We ran r2SCAN on hexagonal EuNi4B (space group P6/mmm) and found that its Im ε_inter at ħω = 0.5 eV is 70, its Im ε_inter at ħω = 0.75 eV is 56, its Im ε_inter at ħω = 1 eV is 41, its Im ε_inter at ħω = 1.25 eV is 32, its Im ε_inter at ħω = 1.5 eV is 25 and its Im ε_inter at ħω = 2 eV is 24.

We ran r2SCAN on hexagonal Mg6RhSb2 (space group P-62m) and found that its Im ε_inter at ħω = 0.5 eV is 51, its Im ε_inter at ħω = 0.75 eV is 31, its Im ε_inter at ħω = 1 eV is 15, its Im ε_inter at ħω = 1.25 eV is 12, its Im ε_inter at ħω = 1.5 eV is 14 and its Im ε_inter at ħω = 2 eV is 14.

When tetragonal Zr5Pd (space group P4/mmm) is calculated with r2SCAN, the Im ε_inter at ħω = 0.5 eV is 88, the Im ε_inter at ħω = 0.75 eV is 63, the Im ε_inter at ħω = 1 eV is 46, the Im ε_inter at ħω = 1.25 eV is 38, the Im ε_inter at ħω = 1.5 eV is 26 and the Im ε_inter at ħω = 2 eV is 21.

We ran r2SCAN on YMgPtAu (space group F-43m) and found that its Im ε_inter at ħω = 3 eV is 5.4 and its Im ε_inter at ħω = 5 eV is 4.9.

We ran r2SCAN on MgRhAu2 (space group I4/mmm) and found that its Im ε_inter at ħω = 0.5 eV is 82, its Im ε_inter at ħω = 0.75 eV is 35, its Im ε_inter at ħω = 1 eV is 26, its Im ε_inter at ħω = 1.25 eV is 24, its Im ε_inter at ħω = 1.5 eV is 22 and its Im ε_inter at ħω = 2 eV is 19.

We ran r2SCAN on Au5Zn2Al (space group Pbam) and found that its Im ε_inter at ħω = 0.5 eV is 81, its Im ε_inter at ħω = 0.75 eV is 30, its Im ε_inter at ħω = 1 eV is 15, its Im ε_inter at ħω = 1.25 eV is 18, its Im ε_inter at ħω = 1.5 eV is 20 and its Im ε_inter at ħω = 2 eV is 16.

We ran r2SCAN on tetragonal VFe4 (space group I4/m) and found that its Im ε_inter at ħω = 0.5 eV is 47, its Im ε_inter at ħω = 0.75 eV is 48, its Im ε_inter at ħω = 1 eV is 40, its Im ε_inter at ħω = 1.25 eV is 27, its Im ε_inter at ħω = 1.5 eV is 24 and its Im ε_inter at ħω = 2 eV is 23.

We ran r2SCAN on tetragonal Cu15Zn4Si (space group P4/mmm) and found that its Im ε_inter at ħω = 0.5 eV is 87, its Im ε_inter at ħω = 0.75 eV is 25, its Im ε_inter at ħω = 1 eV is 13, its Im ε_inter at ħω = 1.25 eV is 9.6, its Im ε_inter at ħω = 1.5 eV is 5.6 and its Im ε_inter at ħω = 2 eV is 4.9.